According to r²SCAN, CaSrGe in Pnma has an rms vibrational amplitude of Sr in the a direction at 298 K of 0.115 Å, an rms displacement of Sr along the b axis at 298 K of 0.127 Å, an rms thermal displacement of Sr atoms parallel to c at 298 K of 0.117 Å, an rms vibrational amplitude of Ca in the a direction at 298 K of 0.116 Å, an rms displacement of Ca along the b axis at 298 K of 0.103 Å and an rms thermal displacement of Ca atoms parallel to c at 298 K of 0.108 Å.